First-principles data

Q: What does r2SCAN give for V in dilute solid solution in L10 CuNi (remark: it replaces Cu; with a chemical potential of 0.0 eV for the replaced atom)?
A: The ΔH_sol (elemental solute reference) is -1.23 eV.

Q: What does HSE06 give for O at an interstitial site (Oᵢ) in β-N₄Si₃ (remark: the host may rearrange around O_i(-2))?
A: The total magnetic moment in charge state -2 is 0 μ_B.

Task: estimate the r2SCAN+U result for a neutral Cr vacancy defect (Vac_Cr) in tetragonal perovskite CrO₃Sr (Cr-rich) (remark: Another defect let the crystal relax to a form that is 9 meV per atom lower, so the crystal may be unstable, though in a metal so small a gain may come from the sampling of k-points).
Answer: defect formation energy 6.70 eV

Q: What does r2SCAN with HSE06 band edges give for a Ge-on-Sn antisite (Ge_Sn) in Be₂GeP₄Sn [I4̄, No. 82] (in the growth that favours it most)?
A: The formation energy with the Fermi level at midgap is -0.02 eV.

Task: estimate the HSE06 result for an O-on-Br antisite (O_Br) in BrOPr [P4/nmm, No. 129] (remark: 4f levels left out).
Answer: E(+/0) - E_VBM 1.67 eV, E_CBM - E(+/0) 3.86 eV, E(0/-) - E_VBM 2.08 eV and E_CBM - E(0/-) 3.45 eV

Q: What does r2SCAN give for GaMgZnZr(001) [Pmmm, No. 47] (top layer ZrGa, then MgZn)?
A: The work function Φ is 3.84 eV.

Task: estimate the r2SCAN+rVV10 result for Cl₂O₆S₂Zn [P3̄, No. 147].
Answer: S–O nearest-neighbor distance 1.45 Å, S–Cl nearest-neighbor distance 2.03 Å and Zn–O nearest-neighbor distance 2.07 Å

Q: What does r2SCAN give for F₆IrK₂(101̄0) [P3̄m1, No. 164] (top layer KF, then 2 F)?
A: The outward relaxation of surface F atoms relative to the slab center is -0.03 Å and the outward relaxation of surface K atoms relative to the slab center is -0.26 Å.

Q: What does r2SCAN give for the (111) surface of Sr3Sn2O7 [Cmcm] (ending in O over Sr, from the bulk band edges)?
A: The E_vac − E_VBM is 5.19 eV.

Task: estimate the r2SCAN with HSE06 band edges result for Si replacing N (Si_N) in beta-HNSr (remark: further charges may be stable).
Answer: E(3+/+) - E_VBM 1.65 eV, E_CBM - E(3+/+) 1.53 eV, E(+/-) - E_VBM 1.67 eV and E_CBM - E(+/-) 1.51 eV

Q: What does r2SCAN with HSE06 band edges give for Al replacing Ge (Al_Ge) in α-cristobalite GeO₂ (remark: further charges may be stable)?
A: The number of unpaired spins in charge state 0 is 1 and the number of unpaired spins in charge state -1 is 0.00.

Task: estimate the r2SCAN+rVV10 result for BiIn₂(0001) [P6₃/mmc, No. 194] (top layer half a plane of In, then InBi).
Answer: surface formation energy 0.50 J/m²

Q: What does HSE06 give for B on Si's site next to a vacancy of Si in diamond cubic Si [Fd-3m]?
A: The E(+/0) - E_VBM is 0.24 eV, the E_CBM - E(+/0) is 0.91 eV, the E(0/-) - E_VBM is 0.75 eV and the E_CBM - E(0/-) is 0.40 eV.

Task: estimate the r2SCAN with HSE06 band edges result for Cl replacing O (Cl_O) in C₃O₉Y₂ [I2₁3, No. 199] (site 12b at 0.48 0 0.25) (remark: further charges may be stable).
Answer: emission FWHM at 300 K for hole capture in charge state 0 1.11 eV

Task: estimate the HSE06 result for a defect pair of La replacing Zr and W replacing Hf (La_Zr–W_Hf) in HfO₄Zr [Pc, No. 7] (an ordered alloy) (remark: some electrons of La_Zr–W_Hf(-5) may be the host's own; La_Zr–W_Hf(-5) may not be converged).
Answer: total magnetic moment in charge state -5 0 μ_B

Task: estimate the r2SCAN+rVV10 result for the (011) surface of C10H14CdN4O4 [P-1] (ending in H over H (out of NH2), C, C (out of CN), C, H, N (out of CN), NH (out of NH2), H and C).
Answer: outward relaxation of surface H atoms relative to the slab center 0.05 Å

Task: estimate the HSE06 result for Fe replacing Sc (Fe_Sc) in double perovskite Ca₂O₆SbSc.
Answer: E(-/3-) - E_VBM 5.33 eV and E_CBM - E(-/3-) 0.45 eV

Q: What does HSE06 give for the (100) surface of tetragonal perovskite TiSnO3 [P4mm] (ending in half a plane of SnO over TiO2, from the bulk band edges)?
A: The electron affinity is 2.82 eV.

Task: estimate the r2SCAN+rVV10 result for the (101) surface of Sc4GeTe4 [C2/m] (ending in Sc4GeTe4 over Sc4GeTe4).
Answer: mean tensile surface stress (τ_11 + τ_22)/2 0.8 N/m

Q: What does r2SCAN give for a small hole polaron in Cu₂HgSSe₃Si [Cm, No. 8] (remark: no self-trapped carrier was found)?
A: The E_ST is 0.00 eV.

Task: estimate the r2SCAN+rVV10 result for AuCdCsS₂(111) [Cmme, No. 67] (top layer half a plane of Au, then Cs).
Answer: energy separation of unfilled surface states below the conduction-band bottom 0.40 eV and mean tensile surface stress (τ_11 + τ_22)/2 0.0 N/m

Q: What does r2SCAN give for BaIrO₂(110) [Cmcm, No. 63] (top layer Ba, then O)?
A: The mean tensile surface stress (τ_11 + τ_22)/2 is 1.1 N/m.

Q: What does r2SCAN+rVV10 give for Ge₂SSe₃(201̄) [Cm, No. 8] (top layer Se, then S, from the bulk band edges)?
A: The electron affinity is 4.73 eV.

Task: estimate the r2SCAN with HSE06 band edges result for Li replacing Ca (Li_Ca) in AlCaO₅Ta [C2/c, No. 15].
Answer: zero-phonon line energy E_ZPL for capture of an electron by the defect with charge 0 4.28 eV, structural relaxation energy after a defect of charge 0 captures an electron 1.56 eV, mean phonon energy ħω for electron capture at q = 0 57 meV, lower bound on the HR factor for electron capture at charge 0 27.4, classical electron capture barrier for charge state 0 1.18 eV and PL peak position for radiative electron capture by the 0 charge state 2.72 eV

Q: What does r2SCAN+rVV10 with HSE06 band edges give for Pb replacing Bi (Pb_Bi) in Ba₂BiInSe₅ [Cmc2₁, No. 36] (in the growth that favours it most)?
A: The formation energy with the Fermi level at midgap is 0.04 eV.

Q: What does r2SCAN+rVV10 give for Cd₂SSe(110) [I4̄2d, No. 122] (top layer Cd2SSe, then Cd2SSe, from the bulk band edges)?
A: The electron affinity is 4.90 eV.

Q: What does r2SCAN give for Ga₃Y₅(021) [C2/m, No. 12] (top layer Y, then Y and Ga)?
A: The outward relaxation of surface Y atoms relative to the slab center is -0.29 Å.

Task: estimate the r2SCAN result for PtSb₂Zr₆(0001) [P6̄2m, No. 189] (top layer Zr₃Sb₂, then Zr₃Pt).
Answer: work function Φ 3.68 eV

Task: estimate the r2SCAN result for CdZnS2 [P-4m2].
Answer: ΔE_f -0.88 eV/atom

Task: estimate the r2SCAN result for the (010) surface of Ba2PdPtIn4 [Amm2] (ending in Ba2PdPtIn4 over Ba2PdPtIn4).
Answer: work function Φ 3.51 eV

Task: estimate the r2SCAN with HSE06 band edges result for Al replacing Si (Al_Si) in rhombohedral alite (Ca₃O₅Si) (site 3a at 0 0 0.66) (remark: further charges may be stable; The perfect crystal gains by a distortion that a defect or a carrier set off in another calculation, so it is probably unstable at 0 K, and these numbers are for the undistorted form).
Answer: PL band width W(300 K) for electron capture by the 0 state 0.70 eV

Q: What does r2SCAN give for a neutral Mn vacancy defect (Vac_Mn) in Ga₃Ge₂MnSc₃ [P6̄2m, No. 189] (Mn-rich)?
A: The defect formation energy is 0.71 eV.